{"compound": "substitutional Mg on Si sites at the Σ11 (113)[11̄0] symmetric tilt grain boundary of fluorite-type CoSi₂", "system": "0.94 nm² per solute atom", "method": "RPBE", "remark": "not checked against measurements", "impurity segregation energy at the most favourable site with respect to a substitutional lattice site in bulk CoSi₂ (negative = exothermic) [eV]": -1.02}
{"compound": "Cu substituting for Co at the coincidence interface of Si-terminated CoSi2(111) with N-terminated WC-type TaN(0001)", "system": "solute occupying the most open Co site, one per 0.86 nm², surface cells matched 7:12, rotated by 10.9°, TaN strained -2.2% and -2.2%", "method": "r2SCAN", "remark": "not checked against measurements; an idealized interface, with no sites tried inside the TaN; a lower structure may exist; the clean interface may be only metastable", "segregation energy relative to a substitutional site in bulk CoSi₂ (negative = favorable segregation) [eV]": -0.01}